DFT results

Compound & Symmetry & Method & Heat of formation [eV per atom] \\
\hline
Ca$_{2}$CdP$_{2}$Zn & P2/m & HSE & -0.77 \\